Simulation summary

crystal	symmetry	system	theory	remark	result
tetragonal ordered Sc₃Pd₂Al₀.₅In₀.₅	I4/mmm, no. 139	-	r²SCAN+rVV10	-	volume 18.7 Å³ per atom
rhombohedral ordered Mg₀.₄Zn₀.₆Te	R3m, no. 160	-	r2SCAN	without LO-TO splitting	highest zone-center phonon frequency 291 cm⁻¹
tetragonal Ca₄Ag intermetallic	I4/m, no. 87	-	PBEsol	-	lowest optical phonon at the zone centre (negative if imaginary) 74.77 cm⁻¹
HfMo2N	Cmmm	on the lattice of HfTi2N	r²SCAN-L	-	density of states within about 0.2 eV of the Fermi level 0.806 states/eV per atom; mean Fermi velocity 3.222 10⁵ m/s
monoclinic ordered Sc₀.₂₅Ga₀.₂₅Al₀.₅N	Cm, no. 8	-	SevenNet-l3i5+D3(BJ) (machine-learned potential)	-	shear modulus (Hill average) 76.23 GPa; Young's modulus (Hill average) 200.2 GPa; Poisson's ratio (Hill average) 0.314; longitudinal speed of sound in a polycrystal 8.365 km/s; transverse speed of sound in a polycrystal 4.360 km/s; elastic Debye temperature 641.1 K
L10 iron platinum	P4/mmm, no. 123	under uniaxial strain of +2% in the [100] direction	PET-OMat-S (machine-learned potential)	without LO-TO splitting	highest zone-center phonon frequency 217 cm⁻¹
cubic lanthanum indium fluoride LaInF₆	Fm3̄m, no. 225	(001) biaxial strain, ε = +1%	PET-MAD-S 1.6 (machine-learned potential)	without LO-TO splitting	highest zone-center phonon frequency 587 cm⁻¹
orthorhombic LaYCu₂Al₆ intermetallic	Amm2, no. 38	-	r²SCAN+SOC	-	volume 18.8 Å³ per atom
orthorhombic strontium lutetium gold sulfide SrLuAuS₃	Cmcm, no. 63	-	MS0	-	volume 22.2 Å³ per atom
orthorhombic FeSeTe	Pmn2₁, no. 31	-	HSE06	-	calculated smallest direct gap 1.534 eV
monoclinic Bi₂O₇Te₂	C2/m, no. 12	under uniaxial strain of +2% in the [100] direction	PBEsol	-	lowest optical phonon at the zone centre (negative if imaginary) -69.12 cm⁻¹; mean electronic relative permittivity 5.507; long-wavelength refractive index (mean over directions) 2.347
orthorhombic BFSe	Amm2, no. 38	-	PBEsol+D3(BJ)	-	mean electron effective mass 0.57 electron masses